1. Ag2CuAu3I8 (space group C2): HSE06 (remark: doubtful: it includes the strain energy of another functional's geometry) energy relative to the composition-weighted average of AgCu₂I₄ and AgAu₂I₄ in their I-4 forms -0.123 meV per atom